DFT results

formula & symmetry & case & functional & result \\
\hline
TiZrTeSe$_2$S & P2/m, no. 10 & - & HSE06+D3(BJ) & calculated band-gap energy 0.00 eV \\
In$_2$PdPt$_2$Zr$_3$Mg & Cm, no. 8 & neutral $\mathrm{Zr_{i}}$ center, 27-atom cell & EV93 & D(E) averaged from about 0.4 eV below to about 0.4 eV above E$_F$ 0.566 states/eV per atom \\